Computed values

We ran r2SCAN on GaAs (F-43m) with Hf on 6.25% of the Ga sites (1.4×10²¹ cm⁻³) (periodic array of neutral dopants, at the undoped r2SCAN lattice) (remark: not checked against measurements) and found that its calculated ΔEg from dopant-induced strain only is -0.138 eV.